First-principles data

| compound | case | method | remark | result |
|---|---|---|---|---|
| bare amorphous HfO2 | reaction HfCl4 → HfCl3* + Cl* (dissociative adsorption), 1.19 nm² cell | transition-state theory on r²SCAN+rVV10 | this method missed its lab check on barriers; a higher saddle may lie on the way; a lower path may exist; one patch of a glass that a learned potential made | common logarithm of the rate coefficient in s⁻¹ for reaction from the adsorbed state at T = 100 °C -3.0; common logarithm of the rate coefficient in s⁻¹ for reaction from the adsorbed state at T = 200 °C 0.3; common logarithm of the rate coefficient in s⁻¹ for reaction from the adsorbed state at T = 300 °C 2.4; common logarithm of the rate coefficient in s⁻¹ for reaction from the adsorbed state at T = 400 °C 3.9 |
| α-cristobalite SiO2(101) with 4.9 Si-CH3 per 100 Å² | etch step (*O)3Si(CH3) + HF(g) + NH3(g) → (*O)3SiF + CH4(g) + NH3(g) (HF replacing CH3, with NH3 as the proton's relay), in-plane cell area of 1.63 nm² | transition-state theory on r²SCAN+rVV10 | this method missed its lab check on barriers | common logarithm of the rate coefficient in s⁻¹ for crossing the barrier from the adsorbed state at 25 °C -13.0; common logarithm of the rate coefficient in s⁻¹ for crossing the barrier from the adsorbed state at 250 °C -2.3; common logarithm of the rate coefficient in s⁻¹ for crossing the barrier from the adsorbed state at 600 °C 3.4 |
| unpassivated Al(111) surface | reaction Et* → CH2=CH2* + H* (ligand's decomposition on a metal; following C2H6 → Et* + H), surface supercell of 1.10 nm² | transition-state theory on r²SCAN+rVV10 | - | log10(k/s⁻¹) at 100 °C -5.7; log10(k/s⁻¹) at 200 °C -1.7; log10(k/s⁻¹) at 300 °C 0.9; log10(k/s⁻¹) at 400 °C 2.7 |
| β-Si3N4(0001) with respective NH2 and NH surface densities of 6.0 and 6.0 nm⁻² | reaction N-H* + N-Zr(C5H5)(NMe2)2* → (N)2Zr(C5H5)(NMe2)* + HNMe2 (later ligand exchange; following N-H* + ZrCp(NMe2)3 → N-Zr(C5H5)(NMe2)2* + HNMe2; the grafted Zr is bonded to one NH of the surface), simulation cell of area 1.50 nm² | transition-state theory on rev-vdW-DF2//r²SCAN+rVV10 | r2SCAN+rVV10 missed its lab check on barriers; may be largely strain | log10 of the barrier-crossing rate constant (k in s⁻¹) at 100 °C 3.7; log10 of the barrier-crossing rate constant (k in s⁻¹) at 200 °C 5.6; log10 of the barrier-crossing rate constant (k in s⁻¹) at 300 °C 6.8; log10 of the barrier-crossing rate constant (k in s⁻¹) at 400 °C 7.6 |
| hydroxylated hexagonal La2O3(0001) surface with 10.0 OH/nm² | reaction O-H* + O-ZrCl3* → (O)2ZrCl2* + HCl (later ligand exchange; following O-H* + ZrCl4 → O-ZrCl3* + HCl; the grafted Zr is bonded to one O and two OH of the surface), surface supercell of 1.20 nm² | transition-state theory on ωB97M-V//r²SCAN+rVV10 | r2SCAN+rVV10 missed its lab check on barriers; a lower path may exist; may be largely strain; other bonds change too; the products lie above the transition state | log10(k/s⁻¹) at 100 °C -11.7; log10(k/s⁻¹) at 200 °C -6.4; log10(k/s⁻¹) at 300 °C -2.9; log10(k/s⁻¹) at 400 °C -0.4 |
| otherwise clean 2×2-reconstructed GaAs(111)A | reaction AsH2C(CH3)3(g) + CH3* → AsHC(CH3)3* + CH4(g) (exchange with a surface group; the molecule's H atom bonds to the surface group's C atom, and the rest of the molecule stays on the surface) at a surface Ga atom, H on an adjacent As, 1.66 nm² surface cell | transition-state theory on HSE06-D3(BJ)//r²SCAN+rVV10 | not checked against measurements | log10 of the rate coefficient in s⁻¹ for crossing the barrier out of the adsorbed state at 400 °C 4.3; log10 of the rate coefficient in s⁻¹ for crossing the barrier out of the adsorbed state at 550 °C 5.8; log10 of the rate coefficient in s⁻¹ for crossing the barrier out of the adsorbed state at 700 °C 6.9 |
| hydroxylated rutile SnO2(110), with 4.7 terminal OH and 4.7 bridging OH per nm² | etch step *Sn + *OH + HF(g) + HF(g) → *Sn-F + HF(g) + H2O(g) (HF turning OH into H2O, with a second HF as the proton's relay), 1.29 nm² cell | transition-state theory on r²SCAN+rVV10 | not checked against measurements; sensitive to the slab's thickness; the products lie above the transition state | common logarithm of the rate coefficient in s⁻¹ for crossing the barrier from the adsorbed state at 25 °C -1.3; common logarithm of the rate coefficient in s⁻¹ for crossing the barrier from the adsorbed state at 250 °C 4.3; common logarithm of the rate coefficient in s⁻¹ for crossing the barrier from the adsorbed state at 600 °C 7.2 |
| hydroxylated wurtzite ZnO(0001) with 5.6 bridging OH/nm² | reaction O-In(acac)2* + H2O → O-In(OH)(acac)* + Hacac (co-reactant's ligand exchange; following O-H* + In(acac)3 → O-In(acac)2* + Hacac; the grafted In is bonded to one O and one OH of the surface), surface supercell of 1.08 nm² | transition-state theory on RPBE//r²SCAN+rVV10 | r2SCAN+rVV10 missed its lab check on barriers; a lower path may exist; the polar slab has an unscreened field; this method's largest rise lies between other states | log10 k (s⁻¹) for barrier crossing starting from an intermediate, 400 °C 8.6 |
| Ge(100)-(2×1):H,SH in which every dimer carries one SH and one H and every SH sits on the same side of the row | etch step (*Ge)2(*GeH)Ge(SH) + H2O(g) + H2O(g) → (*Ge)2(*GeH)Ge(OH) + H2O(g) + H2S(g) (H2O replacing SH, with a second H2O as the proton's relay), one Ge atom whose starting neighbours are S at 2.26, Ge at 2.45, Ge at 2.46 and Ge at 2.50 Å, A = 1.28 nm² | transition-state theory on r²SCAN+rVV10 | this method missed its lab check on barriers; the products lie above the transition state | log10 of the unimolecular rate constant in s⁻¹ at 25 °C, adsorbed state to transition state -8.3; log10 of the unimolecular rate constant in s⁻¹ at 250 °C, adsorbed state to transition state 0.1; log10 of the unimolecular rate constant in s⁻¹ at 600 °C, adsorbed state to transition state 4.6 |
| amorphous Al2O3 (7.2 F nm⁻²) | ligand transfer F* + Al(C2H5)3 → C2H5* + AlF(C2H5)2, which hands C2H5 to a top Al atom (originally bonded to 2 O and 2 F), cell area 1.11 nm² | transition-state theory on rev-vdW-DF2//r²SCAN+rVV10 | r2SCAN+rVV10 missed its lab check on barriers; a higher saddle may lie on the way; one patch of a glass that a learned potential made; the products lie above the transition state; the surface is metastable, as it has a lower form | log10 of the unimolecular rate constant in s⁻¹ at 150 °C, adsorbed state to transition state 4.8; log10 of the unimolecular rate constant in s⁻¹ at 250 °C, adsorbed state to transition state 6.2; log10 of the unimolecular rate constant in s⁻¹ at 350 °C, adsorbed state to transition state 7.2 |
| OH/H-terminated Si0.5Ge0.5(100) (OH on Si and H on Ge in each dimer, alternating sides of the row) | etch step (*Ge)(*GeH)(*Si)Si(OH) + HF(g) + H2O(g) → (*GeH)(*Si)SiF(OH) + *GeH + H2O(g) (HF breaking the Si-Ge back bond, with H2O as the proton's relay), central Si, starting bonds to O/Si/Ge/Ge = 1.66/2.36/2.39/2.47 Å, dissociation of the 2.39 Å bond, 1.22 nm² per cell | transition-state theory on RPBE//r²SCAN+rVV10 | r2SCAN+rVV10 missed its lab check on barriers; one random arrangement of the alloy | common logarithm of the rate coefficient in s⁻¹ for crossing the barrier from the adsorbed state at 25 °C -20.3 |
| hydroxylated (001) surface of anatase TiO2, bearing 4.7 terminal OH groups per square nanometre | reaction O-H* + MgCp2 → O-Mg(C5H5)* + CpH (first ligand exchange), surface supercell of 1.28 nm² | transition-state theory on HSE06-D3(BJ)//r²SCAN+rVV10 | r2SCAN+rVV10 missed its lab check on barriers; a structure isn't fully relaxed; charge probably enters the slab's conduction band, so it's sensitive to the k-mesh and method | log10 of the rate coefficient in s⁻¹ for crossing the barrier out of the adsorbed state at 100 °C 8.1; log10 of the rate coefficient in s⁻¹ for crossing the barrier out of the adsorbed state at 200 °C 9.2; log10 of the rate coefficient in s⁻¹ for crossing the barrier out of the adsorbed state at 300 °C 9.9; log10 of the rate coefficient in s⁻¹ for crossing the barrier out of the adsorbed state at 400 °C 10.4 |
| 2×1-reconstructed Si(100) surface with each dimer atom capped by a single hydrogen atom | reaction Si-H* + AlH3(NMe3) → Si-AlH2(NMe3)* + H2 (ligand exchange on a hydrogen-ended surface), simulation cell of area 1.18 nm² | transition-state theory on HSE06-D3(BJ)//r²SCAN+rVV10 with a CCSD(T) cluster correction | not checked against measurements | common logarithm of the rate coefficient in s⁻¹ for reaction from the adsorbed state at T = 100 °C -7.3; common logarithm of the rate coefficient in s⁻¹ for reaction from the adsorbed state at T = 200 °C -3.0; common logarithm of the rate coefficient in s⁻¹ for reaction from the adsorbed state at T = 300 °C -0.2; common logarithm of the rate coefficient in s⁻¹ for reaction from the adsorbed state at T = 400 °C 1.7 |
| amorphous InGaZnO4 with 6.9 OH per nm² | reaction OH* + aniline → NHPh* + H2O (surface group's replacement), 1.16 nm² cell | transition-state theory on rev-vdW-DF2//r²SCAN+rVV10 | not checked against measurements; a higher saddle may lie on the way; one patch of a glass that a learned potential made; the barrier may be largely the molecule's release from another site; the products lie above the transition state | common logarithm of the rate coefficient in s⁻¹ for reaction from the adsorbed state at T = 400 °C 9.0 |
| otherwise hydrogen-terminated diamond (111) | reaction BH2* → BH* + H* (decomposition of an adsorbed fragment; the group's H moves to a surface C atom that is two bonds from its site) at two neighbouring top atoms (C-BH2 and bare C), simulation cell of area 0.88 nm² | transition-state theory on HSE06-D3(BJ)//r²SCAN+rVV10 | r2SCAN+rVV10 missed its lab check on barriers | log10 of the barrier-crossing rate constant (k in s⁻¹) at 700 °C 7.8; log10 of the barrier-crossing rate constant (k in s⁻¹) at 900 °C 8.6; log10 of the barrier-crossing rate constant (k in s⁻¹) at 1100 °C 9.2 |
| clean (100) surface of NiO | etch step *OH + *OH → *O + H2O(g) (H2O forming from OH and a neighbouring OH; once the site has reacted with 2 HBr), cell area 1.38 nm² | transition-state theory on ωB97M-V//r²SCAN+rVV10 | not checked against measurements; no Hubbard U; the initial surface may have a lower form | log10(k/s⁻¹) for barrier crossing at 25 °C -22.0; log10(k/s⁻¹) for barrier crossing at 250 °C -6.9; log10(k/s⁻¹) for barrier crossing at 600 °C 1.1 |